At the HISS+SOC level, monoclinic AgCdGaTe3(010) in Cm, monoclinic (8.9 Å thin film) shows a calculated VBM–CBM gap of 2.25 eV.